Zn3SSe2 [No. 71] | PET-MAD-S 1.6 (machine-learned potential) | formation energy: -0.59 eV per atom
ReSSe [P3m1] | PBE+D3(BJ) | formation energy: -0.24 eV per atom